DFT results

compound, symmetry, system, theory, remark, energy of formation [eV/atom]
ordered Sn0.5Ge1.5C, "P3m1, trigonal", -, DFT-HSE06, doubtful: it includes the strain energy of another functional's geometry, 0.68
ordered W0.2Mo0.8Ge2, "Fmmm, orthorhombic", -, SevenNet-l3i5 (machine-learned potential), -, -0.13
ilmenite cadmium metastannate, "R-3, rhombohedral", -, SevenNet-0 (machine-learned potential), -, -1.47
Au1 H1 S1, "Aem2, orthorhombic", "isolated sheet, 1-layer-thick film", r2SCAN+D3(BJ), -, -0.10
Ir1 Rh5 W2, "Amm2, orthorhombic", -, rVV10, doubtful: it includes the strain energy of another functional's geometry, -0.24
Ca2 N5 W2, "C2/m, monoclinic", -, DFT-r2SCAN, -, -0.94
Fe4 Pd2 Pt3, "C2/m, monoclinic", -, DFT-r2SCAN, -, -0.25
MgZnSe2, Pna21, -, r2SCAN+rVV10, -, -1.12